Compound; Symmetry; Method; Remark; Calculated band gap [eV]
Cr2P; No. 62; HSE; -; 0.00
Ba6AuO2; No. 15; HSE; -; 0.00
TbCu4Al8; No. 139; r²SCAN; 4f levels left out; 0.00
BaMg5; No. 216; r²SCAN; -; 0.00
BiCoVO5; P-1; HSE; -; 3.46
K2As3; No. 69; r²SCAN+rVV10; -; 0.60
K3PbMn2Cl9; P-3m1; HSE; -; 4.57
KGaP2O7; No. 14; HSE; -; 6.69